Calculated properties

r2SCAN+rVV10 gives the band of the bend of OH bonded to Si (mixed with the Si-O stretch of OH bonded to Si; motion of the slab's own bonds; the higher in wavenumber of 2 such; one mode per cell) at the reacting site before the step O-MoCl4* + BEt3 → O-MoEtCl3* + BEt2Cl (earlier: MoCl5 binds at O-H and loses Cl as HCl) on hydroxylated (101) face of α-cristobalite SiO2 with 4.9 OH nm⁻² present as single silanols (cell area 1.6 nm²) a relative contribution of the named vibration to the band of 58 %. r2SCAN+rVV10 predicts that the band of the skeletal bend at W bonded to five F and three Ru (mixed with the Ru-F stretch of F bonded to Ru and W; the lower in wavenumber of 2 such; one mode per cell) at the reacting site before the step WF5* → WF4* + F* (earlier: WF6 dissociates at its bond to F) on clean (0001) surface of ruthenium (cell area 1.0 nm²) has a relative contribution of the named vibration to the band of 41 %. r2SCAN+rVV10 gives the band of the rock of NH2 bonded to Si (the 3rd highest in wavenumber of 3 such; one mode per cell) at the reacting site after the step N-HfCl(NH2)2* + NH3 → N-Hf(NH2)3* + HCl (earlier: HfCl4 binds at N-H and loses Cl as HCl, then NH3 replaces the grafted group's Cl with NH2, releasing HCl (twice)) on β-Si3N4(0001) covered with NH2 (6.0 nm⁻²) and NH (6.0 nm⁻²) (cell area 1.5 nm²) (remark: the product may have lower forms; less sure, as it couples to atoms that were held) a relative contribution of the named vibration to the band of 71 %. r2SCAN+rVV10 gives the band of the up-and-down vibration of H bonded to three Mo (mixed with the in-plane vibration of H bonded to three Mo; one mode per cell) at the reacting site after the step AlHMe2 → AlMe2* + H* on clean (110) surface of molybdenum (cell area 1.1 nm²) (remark: the product may have lower forms) a relative contribution of the named vibration to the band of 61 %. r2SCAN+rVV10 gives the band of the bend of OH bonded to Ga (2 modes per cell) at the reacting site before the step O-H* + O-SiH2(NHtBu)* → (O)2SiH2* + tBuNH2 (earlier: SiH2(NHtBu)2 binds at O-H and loses NHtBu as tBuNH2) on amorphous InGaZnO4 with a surface OH density of 6.9 nm⁻² (cell area 1.2 nm²) (remark: one small patch, and a learned potential made the glass) a relative contribution of the named vibration to the band of 32 %. r2SCAN+rVV10 predicts that the band of the Si-Cl stretch of Cl bonded to Si (mixed with the antisymmetric Si-C stretch of C bonded to four Si; 2 modes per cell) at the reacting site after the step SiH2Cl2(g) → SiH2Cl* + Cl* (at the two atoms of one dimer (bare Si and bare C)) on Si(001)-(2×1) surface terminated with hydrogen except at the reaction site (cell area 2.4 nm²) (remark: the product may have lower forms; less sure, as it couples to atoms that were held) has a relative contribution of the named vibration to the band of 69 %. r2SCAN+rVV10 predicts that the band of the rock of CH3 bonded to Si (mixed with the antisymmetric Si-C stretch of CH3 bonded to Si; the lower in wavenumber of 2 such; 2 modes per cell) at the reacting site after the step O-H* + SiMe3(NMe2) → O-SiMe3* + HNMe2 on hydroxylated h-La2O3(0001) (10.0 OH nm⁻²) (cell area 1.2 nm²) (remark: one of several forms of this termination; the product may have lower forms) has a relative contribution of the named vibration to the band of 67 %. r2SCAN+rVV10 predicts that the band of the Hf-O stretch of O bonded to C and Hf (one mode per cell) at the reacting site after the step O-H* + Hf(MeCp)2Me(OMe) → O-Hf(MeCp)2(OMe)* + CH4 on hydroxylated α-Al2O3(0001) surface with 15.3 bridging OH groups per nm² (cell area 1.4 nm²) (remark: the product may have lower forms; less sure, as it couples to atoms that were held) has a relative contribution of the named vibration to the band of 58 %.